Simulation summary

gas-phase conversion of Rh(acac) to RhH(CH3O)(acac) by oxidative addition of CH3OH, acac: acetylacetonate / PBE0-D3(BJ)//ωB97X-D3(BJ) (remark: the same calculation in ωB97M-V missed its lab check on activation energies; a ground state's spin is unsure) / H(TS) − H(separated reactants) at 298 K on the singlet (S = 0) surface: -21.6 kJ/mol
vapor-phase conversion of CuCl and AlH3 into CuH and AlH2Cl by exchange of ligands / PBE0-D3(BJ)//ωB97X-D3(BJ) (remark: not checked against measurements) / ΔrH(298 K): -45.1 kJ/mol
amorphous AlN, reaction Al-N + HBr → Al-Br + H-N of one molecule with one Al-N bond, at one 1.9 Å bond picked as typical, with the attacked Al bonded to 4 N, and the leaving N to 4 Al at angles of 112°, 116° and 121° to the bond, before the molecule comes / r2SCAN+rVV10 (remark: a learned potential made the glass) / Bader effective charge of the Al being attacked: 2.41 e / Bader charge on the leaving N atom: -2.40 e
hydroxylated (-111) surface of monoclinic ZrO2, with 4.5 bridging OH groups per nm², reaction O-[C4H12NSi]* + Hf(NMe2)4 → O-Hf(NMe2)3* + [C4H12NSi]NMe2* (Hf(NMe2)4 = tetrakis(dimethylamido)hafnium) at a full inhibitor layer of bis(dimethylamino)dimethylsilane (bound by SiMe2(NMe2)2 + H* → SiC4H12N* + C2H7N; 2.3 per nm²), less one molecule per cell,, 1.33 nm² cell, gas at 10 Pa / transition-state theory on r2SCAN+rVV10 (remark: not checked against measurements; an unconfirmed saddle; the product can fall back, so it assumes a further step that takes 1 s; with estimated vibrations) / log10 of the site-normalised net rate (s⁻¹) at 150 °C, parallel reactions not considered: -32.3 / log10 of the site-normalised net rate (s⁻¹) at 250 °C, parallel reactions not considered: -26.4 / log10 of the site-normalised net rate (s⁻¹) at 350 °C, parallel reactions not considered: -24.8
lutetium monosilicide [Cmcm, No. 63], point defect V_Si / PBEsol + defect scattering theory (remark: not checked against measurements) / average residual resistivity per at.% over crystal directions, dilute limit: 56.9 μΩ cm per at.%
hydrogen-terminated silicon (110) with one hydrogen atom on every surface atom, band of the rock of CH3 bonded to Si (mixed with the antisymmetric Si-C stretch of CH3 bonded to Si; the 2nd highest in wavenumber of 3 such; 2 modes per cell) at the reacting site after the step Si-H* + SiMe3(NMe2) → Si-SiMe3* + HNMe2, 1.3 nm² cell / r2SCAN+rVV10 (remark: the product may have lower forms) / weight of the assigned motion in the band: 64 %
an O vacancy in amorphous InGaZnO4 of low density (4.75 g/cm³), mean over 6 sites with 1 In + 1 Ga + 1 Zn around the O site, Fermi level at the conduction band minimum, against ½O2 / HSE (remark: a learned potential made the glass; not checked against measurements) / defect formation energy, q = +2: 4.08 eV
α-alumina [R-3c, No. 167], C_Al-N_O associate, charge -1, spin 1/2, about C1 symmetry, nucleus: Al with 6 O at 1.75 to 2.13 Å, 3.12 Å from the atom with the most spin / HSE (remark: this charge is never the stable one; the isotropic part lacks core polarization) / isotropic ²⁷Al HFCC: 18.6 MHz / b(²⁷Al) = (A∥ − A_iso)/2: 1.43 MHz